1. ordered Zr$_{1.5}$Ti$_{0.5}$N (Amm2), neutral vacant N site (next to 2 Ti and 4 Zr), 24 atoms/cell: RPBE near-Fermi-level density of states (DOS, window half-width ≈ 0.4 eV) 0.652 states/eV per atom
2. Zr-Mo compound ZrMo$_{2}$ (I4$_{1}$/amd), -0.8% biaxial strain in the (001) plane: r2SCAN near-Fermi-level density of states (DOS, window half-width ≈ 0.4 eV) 0.580 states/eV per atom